Simulation summary

Formula; Space group; Method; Cell volume per atom [Å^3/atom]
MnHg2S3; I-4m2; PET-OMat-S+D3(BJ) (machine-learned potential); 24.2